Within transition-state theory on r²SCAN+rVV10, the reaction H2S(g) → SH* + H* (dissociative adsorption; SH goes to the Ga atom and H to the As atom) at two bonded surface atoms (bare Ga and bare As) on clean GaAs(111)A-2×2 (1.66 nm² cell) (remark: this method missed its lab check on barriers) is found to have a log10(rate/s⁻¹) per free site from the gas at 1 Torr, 400 °C of 0.8, a log10(rate/s⁻¹) per free site from the gas at 1 Torr, 550 °C of 1.1, a log10(rate/s⁻¹) per free site from the gas at 1 Torr, 700 °C of 1.4, a log10[k(400 °C)/s⁻¹], starting from the adsorbed state of 7.5, a log10[k(550 °C)/s⁻¹], starting from the adsorbed state of 8.3 and a log10[k(700 °C)/s⁻¹], starting from the adsorbed state of 8.9. An O atom (neighbours Zn at 1.91 Å (which has 4 O), Zn at 1.93 Å (4 O), Zn at 1.96 Å (4 O); 3.11 Å from the defect) at an O vacancy (charge +2; the missing O was bonded to 2 In and 2 Zn; nearest metals Zn at 1.8 Å, In at 2.6 Å, Zn at 2.6 Å, In at 2.7 Å and In at 3.4 Å) in amorphous indium gallium zinc oxide with an atomic ratio of In:Ga:Zn = 2:1:3 was studied in LAK on r²SCAN geometries (remark: such values missed their lab check; a learned potential made the glass; includes a lasting rearrangement of the glass), where its C_Q(¹⁷O) equals 2.09 MHz and its electric-field-gradient (EFG) asymmetry η equals 0.48. A free-standing 1.89 nm thick (001) film of Pt2Si in I4/mmm (13 atomic layers, both faces Si-terminated) was studied in RPBE on rescaled r²SCAN geometries, where its electronic density of states at the Fermi energy, N(E$_F$) equals 0.387 states/(eV atom). Within PBEsol on r²SCAN geometries, Cu on Si's site in TiSi in Pnma (rich limits set by the pure elements or spontaneous vacancies, ignoring other compounds) (remark: not checked against measurements) is found to have a defect formation energy of dissolved Cu, Ti-rich chemical potentials, bulk Cu reference of -0.29 eV and a defect formation energy of dissolved Cu, Si-rich chemical potentials, bulk Cu reference of 1.42 eV. a layer of adsorbed CH$_3$C on aluminum-terminated NiAl (100) (surface cell area 1.0 nm²) was studied in RPBE//rev-vdW-DF2 (remark: not checked against measurements; a forced packing, past saturation), where its mean formation energy per adsorbate at 12.1 per nm², against CH$_4$(g) and H$_2$(g) equals 4.25 eV. Within binary-encounter-Bethe (BEB) theory on G0W0 levels//ωB97X-D3(BJ), gaseous Ge(OH)(OiPr) (name: hydroxo(isopropoxo)germanium) (remark: not checked against measurements) is found to have an electron kinetic energy at the ionisation cross-section peak (E$_{peak}$) of 77 eV. The H$_{i}$–V$_{N}$ center in w-AlN (charge -2, Cs symmetry, local vibrational mode: the 2nd highest of 3) was studied in PBEsol at r²SCAN's lattice, where its harmonic wavenumber equals 1401 cm⁻¹. An O atom (bonded to 1 In, 1 Ga and 1 Zn; to 1 In, 1 Ga and 2 Zn without the defect; 2.54 Å from the defect) at an O vacancy (charge 0; the missing O was bonded to 2 In, 1 Ga and 1 Zn; nearest metals Ga at 1.6 Å, In at 1.9 Å, Zn at 2.3 Å, In at 2.7 Å and Ga at 3.0 Å) in amorphous indium gallium zinc oxide with an atomic ratio of In:Ga:Zn = 1:1:2 was studied in LAK on r²SCAN geometries (remark: such values missed their lab check; a learned potential made the glass; includes a lasting rearrangement of the glass), where its C_Q(¹⁷O) equals 4.91 MHz.